r2SCAN ΔSCF gives an In atom (with a share of the trapped electrons; neighbours O at 2.19, 2.22, 2.26, 2.29 and 2.64 Å; nearest metal Ga at 2.66 Å; 1.75 Å from the defect) at an O vacancy (charge 0; the missing O was bonded to 1 In and 2 Ga; nearest metals In at 1.8 Å, Ga at 1.8 Å, Ga at 2.7 Å, Ga at 3.0 Å and In at 3.6 Å) in a-InGaO (In:Ga = 2:1) (remark: not checked against measurements; a learned potential made the glass; the structure isn't a minimum in HSE06; it may ionize in a larger cell) a core-level In 3d binding-energy shift (relative to its element's mean in the defect-free film) of -0.51 eV. optB86b-vdW gives a 3-layer stack of BN in Ab Ca Ac stacking (site letters run upward through the stack, cations lowercase and anions uppercase) (remark: not checked against measurements; this method probably binds layers somewhat too strongly) an interlayer binding energy (per interface) of 24.90 meV/Å². harmonic transition-state theory on optB88-vdW//rev-vdW-DF2 gives adsorbed SiICH$_3$ splitting into adsorbed CH$_3$ and SiI on the C54-TiSi$_2$(131) slab (Si/Ti-terminated, axes a < b < c) (remark: the same calculation in rev-vdW-DF2 missed its lab check on barriers) a log10 of the forward rate constant in s⁻¹ (200 °C) of -1.8, a log10 of the forward rate constant in s⁻¹ (300 °C) of 0.7, a log10 of the forward rate constant in s⁻¹ (400 °C) of 2.5 and a log10 of the backward rate constant in s⁻¹ (300 °C, per site at unit coverages) of -1.0. rev-vdW-DF2 gives the band of the Al-O stretch of O bonded to Al and two Hf (mixed with the skeletal bend at Hf bonded to six O; one mode per cell) at the reacting site after the step O-H* + AlEt3 → O-AlEt2* + C2H6 on hydroxylated m-HfO$_2$($\bar{1}$11) surface (OH coverage: 2.3 nm⁻² terminal, 2.3 nm⁻² bridging) (in-plane cell area of 1.3 nm²) (remark: such values missed their lab check in r2SCAN+rVV10; the product may have lower forms) a harmonic wavenumber of 726 cm-1. RPBE//rev-vdW-DF2 predicts that SiH$_2$I$_2$ adsorbed on Si-terminated MnP-type RhSi(011) (axes b < a < c) precovered with 15.2 F per nm² (in-plane cell area 1.58 nm²) (remark: the same calculation in rev-vdW-DF2 missed its lab check on clean surfaces; the surface itself rearranges; the layer rearranges into a lower form than its reference; an adsorbed state may be short-lived; the layer has a lower arrangement that the search missed; may include a further rebuilding of the surface; the layer is metastable) has an adsorption energy (negative if bound) of 0.16 eV. r2SCAN on HSE06 geometries predicts that the ($\mathrm{O_{C}}$ + $\mathrm{C_{Si}}$) complex in 3C-carborundum (space group F$\bar{4}$3m) (3C polytype, charge +1, spin 1/2, about C3v symmetry, nucleus: O with 3 Si at 1.84 Å, part of the defect, 2.77 Å from the atom with the most spin) (remark: in a test radical the isotropic part was over 25% off the all-electron value) has an isotropic ¹⁷O hyperfine coupling a of -45.7 MHz and an axial ¹⁷O hyperfine coupling b (A∥ = a + 2b) of -1.00 MHz. B2GP-PLYP-D3(BJ)//ωB97X-D3(BJ) predicts that fragmentation of the vapor-phase tetrahydrofuran adduct MoO$_2$Cl$_2$·THF on electron capture into a neutral oxygen atom and [MoOCl$_2$·THF]⁻ (a cluster of weakly bound fragments) (thf: tetrahydrofuran) (remark: not checked against measurements) has a thermochemical threshold energy at 0 K of 4.68 eV. HSE06 gives $\mathrm{C_{O}}$ in rutile stannic oxide (space group P4$_2$/mnm) (charge +3, spin 1/2, about C1 symmetry, nucleus: O with 1 C at 1.37 Å and 2 Sn at 2.12 to 2.17 Å, 1.37 Å from the atom with the most spin) (remark: this charge is never the stable one; a lower, rearranged state exists) an isotropic ¹⁷O hyperfine coupling a of -20.1 MHz, an axial ¹⁷O hyperfine coupling b (A∥ = a + 2b) of -28.1 MHz, a quadrupole coupling eQVzz/h of ¹⁷O of -6.94 MHz, a field-gradient asymmetry η of 0.59, a net spin on the atom (in its Voronoi cell) of 0.153 electrons and a net s spin on the atom (in its PAW sphere) of 0.003 electrons. LAK gives Si on Hf's site in a stack of monoclinic HfO2(001) between TaC(001) electrodes (3.2 Å from the electrode's outer plane at interface 1, in the monoclinic HfO2, at a site bonded to 1 C + 5 O, 7.5×10¹³ per cm²) (remark: one site in one model; the defect moves or rebonds away from this site; includes another atom's leaving its site; includes a wider rearrangement of the stack; another form of the defect shifts it differently; only its sign was checked against measurements) a shift of the electron barrier (positive if the effective work function rises) of 0.74 eV. HSE06 ΔSCF on r2SCAN+rVV10 geometries gives a surface Zr atom (bonded to 6 O, and to Cl of the adsorbate; 1.5 Å below the adsorbate-free surface's top heavy atom) beside intact adsorbed AlMe2Cl on hydroxyl-covered monoclinic ZrO$_2$($\bar{1}$11) with a bridging OH density of 4.5 × 10¹⁴ cm⁻² (0.75 nm⁻² coverage) (remark: its lab check passed, but had no case like this; partly dissociated, with a bond stretched by over 18%; its calibration, in a metal, may not carry over; a bond of the surface opens; less sure for a transition metal in a compound) a core-level Zr 3d5/2 binding energy (from the vacuum level of the adsorbate-free surface, calibrated to one measured line) of 186.26 eV. DD-r2SCAN predicts that $\mathrm{Sn_{Zn}}$ in cubic zinc(II) sulfide (ground-state structure at each charge state q) (remark: not checked against measurements) has a transition level above valence band (+1/0) of 2.10 eV, a pressure coefficient of the transition level's height above the valence band (+1/0) of 20 meV/GPa and a pressure coefficient of the transition level's depth below the conduction band (+1/0) of 41 meV/GPa. rev-vdW-DF2 gives CH$_2$CH$_2$I* on O-precovered Mo(110), 10.7 O nm⁻² (in-plane cell area 1.12 nm²) (remark: the layer rearranges into a higher form than its reference, and a lower one may exist; the layer has a lower arrangement that the search missed) a net Bader charge on the adsorbate of -0.14 e, a work function change on adsorption of -0.82 eV and a highest harmonic wavenumber of the adsorbate of 3050 cm-1. r2SCAN+rVV10 predicts that NH2 adsorbed on GaN(0001), with three F for every four top Ga atoms (coverage 0.95 per nm², intact) (remark: the slab has an unscreened polarization field; a bond of the surface opens) has a net Bader charge on the adsorbate of 0.14 e, a vacuum level shift on adsorption of -0.55 eV and a magnitude of the adsorbate's Hirshfeld spin moment of 0.88 μB. G0W0@ωB97X-D3(BJ)//ωB97X-D3(BJ) gives gaseous Zr(CH2tBu)Cl3 (name: trichloro(neopentyl)zirconium) (remark: not checked against measurements) a binding energy of occupied level 13 (counted from the highest, with levels of like energy grouped) of 18.1 eV, a binding energy of occupied level 14 (counted from the highest, with levels of like energy grouped) of 21.7 eV, a binding energy of occupied level 15 (counted from the highest, with levels of like energy grouped) of 22.6 eV, a binding energy of occupied level 16 (counted from the highest, with levels of like energy grouped) of 24.4 eV, a binding energy of occupied level 17 (counted from the highest, with levels of like energy grouped) of 26.0 eV and a binding energy of occupied level 18 (counted from the highest, with levels of like energy grouped) of 38.2 eV. DD-r2SCAN gives the ($\mathrm{Zr_{Al}}$ + $\mathrm{La_{Al}}$) complex in alpha-aluminium oxide (space group R$\bar{3}$c) (ground-state structure at each charge state q) (remark: not checked against measurements) a relaxation volume (charge -1, Fermi level at the valence band top) of 33.9 Å³ and a relaxation volume (charge -1, Fermi level at the conduction band bottom) of 25.8 Å³. r2SCAN ΔSCF on r2SCAN+rVV10 geometries gives a C atom (in a molecule with no bond to the surface; bonded to O and Ru; one of 2 alike) of intact adsorbed RuCpEt(CO)2 on α-cristobalite SiO2(101) with 4.9 single silanols per nm² (coverage 0.61 per nm²) (remark: not checked against measurements) a core-level C 1s binding-energy shift (relative to C bonded to O and Ru in gaseous RuCpEt(CO)2) of 0.26 eV, an initial-state part of the C 1s shift (relative to C bonded to O and Ru in gaseous RuCpEt(CO)2) of 0.87 eV and a final-state (screening) part of the C 1s shift (relative to C bonded to O and Ru in gaseous RuCpEt(CO)2) of -0.61 eV. HSE06+D3(BJ)//r2SCAN+rVV10 gives a single Mn adatom on β-Si3N4(10-10) with 4.5 NH2 and 4.5 NH per nm² (no chemical reaction with the support) (remark: the same calculation in r2SCAN+rVV10 missed its lab check) a binding energy against the free atom (positive if bound) of 0.62 eV. B3LYP-D4/C-PCM with no outer waters predicts that [TaO(C$_2$H$_4$NO$_2$)(OH)$_3$]- (solvent: water) (distorted octahedral, singlet, ligand bound by 1 O on N and 1 carbonyl O, protonated at amide N; ligand, in any protonation state: acetohydroxamate) has a O-H bond length of the most positive H of 0.968 Å, a zero-point energy of 285.4 kJ/mol and a coordination number of Ta of 6. r2SCAN gives an O atom (bonded to 3 Ga; 3.18 Å from the defect) at interstitial H (charge -1; as H on metal; nearest metals Ga at 1.5 Å, Ga at 2.5 Å, Ga at 3.0 Å, Ga at 3.1 Å and Ga at 3.3 Å) in a-InGaO (In:Ga = 1:2) (remark: not checked against measurements; a learned potential made the glass; usually not the lowest form at this charge; without the cell's charged background, about 0.2 eV higher per unit of positive charge; with the core hole its sign may differ) an initial-state O 1s binding-energy shift (relative to its element's mean in the defect-free film) of -0.48 eV and an initial-state O 1s binding-energy shift (relative to the same atom without the defect) of -0.44 eV. r2SCAN ΔSCF on r2SCAN+rVV10 geometries gives a C atom (in C5H7O2; bonded to O and 2 C; one of 2 alike) of reacted acetylacetone (enol) (split into C5H7O2 (on Y) and H (on O)) on bare (111) surface of cubic bixbyite Y$_2$O$_3$ (0.52 nm⁻² coverage) (remark: not checked against measurements; other products may be lower; less sure, as electrons probably drifted into a level that the hole pulls down) a core-level C 1s binding-energy shift (relative to C bonded to O and 2 C in gaseous Hacac, C-O 1.25 Å, C-C 1.43 to 1.50 Å) of -0.88 eV and a final-state (screening) part of the C 1s shift (relative to C bonded to O and 2 C in gaseous Hacac, C-O 1.25 Å, C-C 1.43 to 1.50 Å) of -1.43 eV. rev-vdW-DF2 gives the band of the antisymmetric W-F stretch of F bonded to Ru and W (the lower in wavenumber of 2 such; one mode per cell) at the reacting site before the step WF5* → WF4* + F* (earlier: WF6 dissociates at its bond to F) on bare Ru(0001) (1.0 nm² cell) a mean length of the stretching bonds of 2.033 Å. r2SCAN predicts that $\mathrm{Sb_{N}}$ in AlN (aluminium nitride) (overall spin moment 2 μB when the defect charge is +2, 1 μB when it is +1) (remark: the spin is unsure; such values missed their lab check) has an emission width at 0 K (electron capture at charge +2) of 0.49 eV. HSE06 predicts that an O vacancy with added NH near the interface of Al2SiO5 on GaN(0001) (0.8 Å inside the a-Al$_2$SiO$_5$ layer, measured from interface 1 with the Ga-face (0001) of GaN) (remark: one site in one model; not checked against measurements) has a binding energy (positive if bound) relative to a free NH radical (charge +1 before and after) of 3.78 eV, a binding energy (positive if bound) relative to a free NH radical (charge 0 before and after) of 5.79 eV and a binding energy (positive if bound) relative to a free NH radical (Fermi level at the CBM of GaN) of 5.79 eV. HSE06 ΔSCF on r2SCAN+rVV10 geometries predicts that a Cl atom (in Cl2Ge; bonded to Ge, and to Ge of the surface; one of 2 alike) of reacted GeCl4 (split into Cl2Ge (on Ge) and 2 × Cl (on Ge)) on unpassivated germanium (100) in the p(2×2) tilted-dimer structure (0.78 nm⁻² coverage) (remark: its lab check passed, but had no case like this; other products may be lower) has a core-level Cl 2p3/2 binding energy (from the vacuum level of the adsorbate-free surface, calibrated to one measured line) of 203.72 eV. RPBE-D3//r2SCAN+rVV10 gives Ti(OiPr)4 adsorbed on chlorinated rutile TiO2(110), with 2.6 terminal Cl and 2.6 bridging Cl per nm² (molecularly adsorbed at 0.44 per nm²) (remark: not checked against measurements; partly dissociated, with a bond stretched by over 18%; depends on the slab's thickness; a bond of the surface opens) an adsorption energy (negative if bound) of -1.39 eV. optB88-vdW//rev-vdW-DF2 predicts that OH adsorbate on the Si-terminated (011) surface of IrSi (axis setting b < a < c) precovered with 15.3 Si atoms per nm² (in-plane cell area 1.57 nm²) (remark: the same calculation in rev-vdW-DF2 missed its lab check on clean surfaces; the layer is metastable) has a formation energy (against H2O(g) and H2(g)) of -1.47 eV and a change in adsorption energy from the clean surface (positive if weaker) of -0.17 eV. LDA on r2SCAN+rVV10 geometries gives a substrate-free ZrO$_2$ film 6 cation layers thick, cut parallel to the (001) plane of the antipolar Pbca crystal (planes indexed in a 10.1 Å × 5.3 Å × 5.1 Å cell, no surface passivation, 2 substitutional Al (Zr site, 2nd cation layer) and 1 vacant O site per 53 Å² cell) (remark: the same calculation in r2SCAN+rVV10 missed its lab check; includes a lasting rearrangement of the host; the doped film is only metastable with the dopants in the middle; includes a rearrangement of a face with the dopants in the middle) a segregation energy from the film's middle (negative if favorable) of -0.760 eV per Al. PBEsol ΔSCF on HSE06 geometries predicts that an O atom (bonded to 1 H at 0.97 Å and 2 In at 2.10 to 2.22 Å; bonded to the added H; 3.0 Å into the amorphous In2O3 from the interface) at Al on In's site with added H (charge +1; 3.5 Å into the amorphous In2O3 from the interface) in a stack of amorphous HfO$_2$ on an amorphous In$_2$O$_3$ substrate (remark: atoms' shifts narrowly missed their lab check; one small model of the interface; includes a wider rearrangement of the stack) has a core-level O 1s binding-energy shift (relative to the mean line inside the amorphous In2O3 without the defect) of 1.20 eV, an initial-state part of the O 1s shift (relative to the mean line inside the amorphous In2O3 without the defect) of 0.35 eV and a final-state (screening) part of the O 1s shift (relative to the mean line inside the amorphous In2O3 without the defect) of 0.85 eV. optB88-vdW//rev-vdW-DF2 predicts that the reaction Al(iPr-amd)I* → AlI* + iPr-amd* on Al/Cu-terminated η2-CuAl(001) (axes b < c < a) (iPr-amd: N,N'-diisopropylacetamidinate) (remark: this method puts whole depositions too far uphill) has a reaction energy (each species adsorbed separately) of 0.24 eV. a mean-field microkinetic model on rev-vdW-DF2 (worse than guessing on published processes) predicts that thermal ALD of CoSi2 on Si-terminated CoSi2(111) from CoH(PF3)4, then SiH4, then H2 (doses: 10 Pa for 2 s then 100 Pa for 10 s then 100 Pa for 10 s, with 5 s purges) (remark: this model missed its lab check; growth from the precursor alone may be false; no growth of CoSi2; that may be false, as this functional puts deposition too far uphill) has a net Co growth per cycle (400 °C) of 0.065 atoms/nm² and a net Si growth per cycle (400 °C) of 0.13 atoms/nm². LDA gives HfO$_2$ (polar orthorhombic, Pca2_1) co-doped with Y on 12.5% and Ti on 6.25% of cation sites, with charge-compensating vacancies on 3.12% of the O sublattice (zero external stress, one special quasi-random Hf$_{26}$Y$_4$Ti$_2$O$_{62}$ cell, domain-wall-free switching with interchange of the spacer and polar layers) (remark: the same calculation in r2SCAN+rVV10 missed its lab check; the polar phase is strongly distorted; real films switch at far lower fields) an intrinsic coercive field from the path's steepest slope (forward) of 12.2 MV/cm and an intrinsic coercive field from the path's steepest slope (backward) of 5.3 MV/cm. LDA on r2SCAN+rVV10 geometries gives a short-circuited W(110)/Hf$_{0.5}$Zr$_{0.5}$O$_2$(001)/W(110) capacitor with a polar Pca2_1 film (8 cation planes thick, ordered alloy, bcc W strained to fit the film, abrupt single-domain model, polarization counted from cubic fluorite, with 1/2 O removed and 1/2 F added for each outermost cation at its top interface, polarized away from the top interface) (remark: not checked against measurements) an out-of-plane electric field in the film (negative if it opposes the polarization) of 3.7 MV/cm.